LiInGeTe4 (I-4, no. 82) by r2SCAN+rVV10 → magnetic moment 0.00 μB per atom